crystal & system & method & result \\
\hline
first transition state in the aqueous cleavage of the Si-O bond of Si(OH)3-OZr(OH)3 (a cluster model of a silicate of Zr) by F⁻ & 3 further explicit waters, etchant at 1 mol/L, associative path; at this point: Si-F forms & B3LYP-D4/C-PCM & r(Si–O_leaving) 1.689 Å; modulus of the imaginary frequency ω$_i$ 182 cm^-1; silicon–fluorine separation along the forming bond 2.229 Å; ∠(incoming group···central atom–leaving group) 78 deg \\
the second transition state in the aqueous cleavage of the Si-O bond of Si(OSiH3)2(CH3)-OSiH3 (a cluster model of a low-k organosilicate) by F⁻ with NH4⁺ & 3 further explicit waters, etchant at 1 mol/L, its parts already together, associative path; at this point: Si-O breaks & B3LYP-D4/C-PCM & r(Si–O_leaving) 2.432 Å; modulus of the imaginary frequency ω$_i$ 124 cm^-1 \\
intermediate in the aqueous cleavage of the Si-O bond of Si(OH)3-OSiH3 (a cluster model of SiO2) by acid hydrolysis with H3O⁺ & 2 further explicit waters, etchant at 1 mol/L, associative path; at this point: adduct & B3LYP-D4/C-PCM & r(Si–O_leaving) 1.883 Å \\
transition state of the gas-phase ligand exchange Cu(acac)2 + SiH2Cl2 → Cu(acac)Cl + SiH2ClOC(CH3)(CHC(CH3)(O)) & doublet path; acac: acetylacetonate & ωB97X-D3(BJ) & interatomic distance R(Si-O) of the incipient bond 1.95 Å; Mayer's bond order for the nascent silicon-oxygen bond 0.50 \\
the second intermediate in the aqueous cleavage of the Si-O bond of SiF3-OSi(CH3)3 (a cluster model of a silylated oxide or low-k film) by water (helped by H3PO4) & 3 further explicit waters, etchant at 1 mol/L, associative path; at this point: adduct & B3LYP-D4/C-PCM & r(Si–O_leaving) 1.649 Å \\
second TS in the aqueous Si-O bond-breaking reaction between NH$_3$ and the Si(OSiH$_3$)$_2$F-OSiH$_3$ cluster model of SiO$_2$ & 3 further explicit waters, etchant at 1 mol/L, associative path; at this point: Si-O forms & B3LYP-D4/C-PCM & r(Si–O_leaving) 1.698 Å; modulus of the imaginary frequency ω$_i$ 44 cm^-1; silicon–oxygen separation along the forming bond 2.807 Å; ∠(incoming group···central atom–leaving group) 76 deg \\
first transition state in the aqueous cleavage of the Si-O bond of Si(OH)2F-OSi(OH)3 (a cluster model of SiO2) by HF2⁻ with NH4⁺ & 3 further explicit waters, etchant at 1 mol/L, its parts already together, associative path; at this point: Si-F forms & B3LYP-D4/C-PCM & r(Si–O_leaving) 1.626 Å; modulus of the imaginary frequency ω$_i$ 179 cm^-1; silicon–fluorine separation along the forming bond 2.287 Å; ∠(incoming group···central atom–leaving group) 83 deg \\
the second transition state in the aqueous cleavage of the Si-O bond of Si(OSiH3)2(OH)-OSiH3 (a cluster model of SiO2) by water (helped by HF) & 3 further explicit waters, etchant at 1 mol/L, associative path; at this point: Si-O breaks and 2 H transfers & B3LYP-D4/C-PCM & r(Si–O_leaving) 1.874 Å; modulus of the imaginary frequency ω$_i$ 479 cm^-1 \\
second transition state in the aqueous cleavage of the Si-O bond of Si(OCH3)2(CH=CH2)-OCH3 by acid hydrolysis with H3O⁺ & 3 further explicit waters, etchant at 1 mol/L, associative path; at this point: Si-O breaks and H transfer & B3LYP-D4/C-PCM & r(Si–O_leaving) 2.326 Å; modulus of the imaginary frequency ω$_i$ 90 cm^-1 \\
third transition state in the aqueous cleavage of the Si-O bond of Si(OH)2F-OSiH3 (a cluster model of SiO2) by HF with acetic acid & 3 further explicit waters, etchant at 1 mol/L, its parts already together, associative path; at this point: Si-O breaks & B3LYP-D4/C-PCM & r(Si–O_leaving) 2.217 Å; modulus of the imaginary frequency ω$_i$ 132 cm^-1 \\
intermediate that forms as the HF$_2$⁻ ion splits the Si–O bond of an aqueous Si(OH)$_3$-OSiF$_3$ cluster used to model SiO$_2$ & 3 further explicit waters, etchant at 1 mol/L, associative path; at this point: adduct & B3LYP-D4/C-PCM & r(Si–O_leaving) 1.764 Å; new Si–F bond length 1.735 Å; angle between the newly bound group and the leaving group at the reaction center 179 deg \\
the transition state of the gas-phase reaction Si(CH3)2(N(CH3)2)2 + HOSiH2OSiH2OH → Si(CH3)2(N(CH3)2)(OSiH2OSiH2OH) + HN(CH3)2 & singlet path; path: proton relay through the neighboring OH; second reactant: a molecular model of a pair of neighbouring silanols; surface modeled: silica & ωB97X-D3(BJ) & interatomic distance R(Si-O) of the incipient bond 2.04 Å; Mayer's bond order for the nascent silicon-oxygen bond 0.54; interatomic distance R(H-N) of the incipient bond 1.17 Å; Mayer's bond order for the nascent hydrogen-nitrogen bond 0.61; interatomic distance R(H-O) of the incipient bond 1.64 Å; Mayer's bond order for the nascent hydrogen-oxygen bond 0.19 \\
gas-phase reaction Si(CH3)3(OCH3) + cyclo[NHSiH2NHSiH2] → Si(CH3)3(NHSiH2NHSiH2OCH3) & second reactant: a molecular model of a silazane ring of two Si; surface modeled: silicon nitride & ωB97X-D3(BJ) & d(Si–O) of the broken bond in the product 3.87 Å; Mayer bond order (MBO) of the cleaved Si–O bond in the product 0.00; Si-N distance in the product (new bond) 1.74 Å; Mayer bond order between the newly bonded Si and N atoms in the product 1.02; Si-O distance in the product (new bond) 1.65 Å; Mayer bond order between the newly bonded Si and O atoms in the product 1.11 \\
first transition state in the aqueous cleavage of the Si-O bond of Si(CH(CH3)2)(OH)2-OSiH3 (a cluster model of a low-k film or a silane's monolayer) by water (helped by H3PO4) & 3 further explicit waters, etchant at 1 mol/L, associative path; at this point: Si-O forms and H transfer & B3LYP-D4/C-PCM & r(Si–O_leaving) 1.810 Å; modulus of the imaginary frequency ω$_i$ 457 cm^-1; silicon–oxygen separation along the forming bond 2.106 Å; ∠(incoming group···central atom–leaving group) 172 deg \\
intermediate of the gas-phase reaction Al(CH3CH(CH3)O)(CH3)2 + Si(OH)(OSiH3)3 → Al(CH3)2(OH) + Si(OSiH3)3(OCH(CH3)2) & singlet, with both the old and the new bonds; second reactant: a molecular model of a lone silanol; surface modeled: silica & ωB97X-D3(BJ) & r_Si–O (bond formed during the reaction) 1.73 Å; MBO(Si–O) for the bond formed during the reaction 0.81 \\
gaseous SiF3O⁺ & triplet, cation of: trifluorosiloxy radical & ωB97X-D3(BJ) & Si-O internuclear distance 1.949 Å; center–ligand internuclear distance R(Si–F) 1.535 Å; F–Si–F angle 118 deg; F–Si–O interatomic angle 98 deg \\
first TS in the Si-O bond-breaking reaction of H$_2$PO$_4$⁻(aq) with the SiO$_2$ model cluster Si(OSiH$_3$)(OH)$_2$-OSiH$_3$ & 3 further explicit waters, etchant at 1 mol/L, associative path; at this point: Si-O forms & B3LYP-D4/C-PCM & r(Si–O_leaving) 1.675 Å; modulus of the imaginary frequency ω$_i$ 98 cm^-1; silicon–oxygen separation along the forming bond 2.165 Å; ∠(incoming group···central atom–leaving group) 85 deg \\
the second transition state in the aqueous cleavage of the Si-O bond of SiF3-OSiH3 (a cluster model of SiO2) by H3PO4 with H3O⁺ & 3 further explicit waters, etchant at 1 mol/L, its parts already together, associative path; at this point: H transfer & B3LYP-D4/C-PCM & r(Si–O_leaving) 1.787 Å; modulus of the imaginary frequency ω$_i$ 509 cm^-1 \\
second intermediate in the aqueous cleavage of the Si-O bond of SiF3-OSi(OH)3 (a cluster model of SiO2) by water & 3 further explicit waters, in pure water, associative path; at this point: adduct & B3LYP-D4/C-PCM & r(Si–O_leaving) 1.651 Å \\
third transition state in the aqueous cleavage of the Si-O bond of Si(OH)2F-OSi(OH)3 (a cluster model of SiO2) by two HF & 3 further explicit waters, etchant at 1 mol/L, its parts already together, associative path; at this point: Si-O breaks & B3LYP-D4/C-PCM & r(Si–O_leaving) 2.265 Å; modulus of the imaginary frequency ω$_i$ 117 cm^-1 \\
third transition state for Si–O bond cleavage in Si(OH)$_3$-OSiH$_3$ (SiO$_2$ cluster model) by HF in water & 4 further explicit waters, etchant at 1 mol/L, associative path; at this point: Si-O breaks & B3LYP-D4/C-PCM & r(Si–O_leaving) 2.183 Å; modulus of the imaginary frequency ω$_i$ 114 cm^-1 \\
first transition state in the aqueous cleavage of the Si-O bond of Si(OH)2(O⁻)-OSiH3 (a cluster model of SiO2 in an alkali) by water (helped by H3PO4) & 3 further explicit waters, etchant at 1 mol/L, associative path; at this point: Si-O forms & B3LYP-D4/C-PCM & r(Si–O_leaving) 1.673 Å; modulus of the imaginary frequency ω$_i$ 120 cm^-1; silicon–oxygen separation along the forming bond 2.214 Å; ∠(incoming group···central atom–leaving group) 176 deg \\
aqueous Si(CH(CH3)2)(OH)2-OSiH3 & before any attack on the bond shown by the dash & B3LYP-D4/C-PCM & r(Si–O_leaving) 1.638 Å \\
second transition state in the aqueous cleavage of the Si-O bond of Si(OH)-O at a bridgehead of the cage Si(OSiH2O)3SiH (a cluster model of SiO2) by HF with H3O⁺ & 3 further explicit waters, etchant at 1 mol/L, its parts already together, associative path; at this point: Si-O breaks and H transfer & B3LYP-D4/C-PCM & r(Si–O_leaving) 1.892 Å; modulus of the imaginary frequency ω$_i$ 501 cm^-1 \\